DFT results

| compound | system | method | remark | Zr 3d5/2 core ionization energy (relative to the vacuum level of the surface with no adsorbate, calibrated using one experimental peak) [eV] |
|---|---|---|---|---|
| hydroxylated α-cristobalite SiO$_{2}$(101) (single silanols, 4.9 OH/nm²) | Zr atom (in C6H17N3Zr; bonded to 3 N and C, and to 2 O of the surface) of the adsorbed product of the step O-Zr(NMe2)3* + O → O-Zr(NMe2)2(NMeCH2)* + OH (earlier: Zr(NMe2)4 binds at O-H and loses NMe2 as HNMe2), 0.61 nm⁻² coverage | PBEsol ΔSCF on r2SCAN+rVV10 geometries | its lab check passed, but had no case like this; its calibration, in a metal, may not carry over; the product may have lower forms; less sure for a transition metal in a compound | 185.65 |